DFT results

MnGeO4 (Pmn21); DFT (r2SCAN); percentage of the positive CTE contribution offset by negative-Grüneisen modes at 300 K (r2SCAN) 1 %; r2SCAN full-QHA average linear CTE at 300 K 5.2 10⁻⁶/K
CaB2C16 (Cmmm); DFT (r2SCAN); percentage of the positive CTE contribution offset by negative-Grüneisen modes at 300 K (r2SCAN) 5 %; r2SCAN full-QHA average linear CTE at 300 K 4.4 10⁻⁶/K
scheelite-type YAsO4 (I41/a); DFT (r2SCAN); percentage of the positive CTE contribution offset by negative-Grüneisen modes at 300 K (r2SCAN) 0.00 %; r2SCAN full-QHA average linear CTE at 300 K 7.0 10⁻⁶/K
2H delafossite CuAlO2; DFT (r2SCAN); percentage of the positive CTE contribution offset by negative-Grüneisen modes at 300 K (r2SCAN) 0.00 %; r2SCAN full-QHA average linear CTE at 300 K 6.6 10⁻⁶/K; vs observed: CuAlO2 (delafossite, R-3m): linear thermal expansion coefficient = 11.2 10⁻⁶/K (along a, 298 to 1273 K)
Li4ZnP2 (R3m); r2SCAN+rVV10; percentage of the positive CTE contribution offset by negative-Grüneisen modes at 300 K (r2SCAN) 0.00 %; Young's modulus times the square of the dispersion-corrected r2SCAN mean linear thermal expansion coefficient at 300 K 74.8 J/(m³ K²)
MgHfO3 (R3c); DFT (r2SCAN); percentage of the positive CTE contribution offset by negative-Grüneisen modes at 300 K (r2SCAN) 0.00 %; r2SCAN full-QHA average linear CTE at 300 K 7.5 10⁻⁶/K
2H-CuScO2; DFT (r2SCAN); percentage of the positive CTE contribution offset by negative-Grüneisen modes at 300 K (r2SCAN) 32 %; r2SCAN full-QHA average linear CTE at 300 K 3.9 10⁻⁶/K